The (110) surface of Co2Ni2GeSi3 (Fmm2) (11.0 Å film) was studied in DFT-HSE06, where its net moment equals 0.3 μB per atom.

Within DFT-HSE06, the (100) surface of Mn2ZrGe2 (I4/mmm) (3.8 Å film) is found to have a net moment of 1.6 μB per atom.

Within DFT-HSE06, the (11-20) Ag1 F2 Ni1 surface (R-3m, #166) (8.7-Å-thick slab) is found to have a net moment of 0.5 μB per atom.

A (101) film of FePt4Pd (about 11 Å thick, with Ni for the outermost Pt) was studied in HSE12s, where its net moment equals 1.0 μB per atom.

The (010) surface of PuNiC2 (Amm2) (6.8 Å film) was studied in rVV10, where its net moment equals 1.4 μB per atom.

Within HSE12s, the (110) Co3 Hf2 Zr1 surface (P4/mmm, #123) (4.4-Å-thick slab) is found to have a net moment of 0.2 μB per atom.

Within DFT-HSE06, the (110) Cr1 Rh1 surface (P4/mmm, #123) (11.1-Å-thick slab) is found to have a net moment of 1.8 μB per atom.

the (11-20) Co4 Pd1 surface (R-3m, #166) (7.6-Å-thick slab) was studied in DFT-PBEsol, where its net moment equals 1.5 μB per atom.

Within HISS, Mo1 O3 Y1 (Pnma, #62) (remark: not the ground state) is found to have a net moment of 0.6 μB per atom.

Within HLE17, the (11-20) surface of SrRuFeO6 (P312) (7.6 Å film) is found to have a net moment of 0.4 μB per atom.

Fe1 O6 Os1 Sr1 (P312, #149) was studied in DFT-HSE06 (remark: doubtful), where its net moment equals 0.0 μB per atom.

Within WC, Ni3 Rh2 (Immm, #71) is found to have a net moment of 0.6 μB per atom.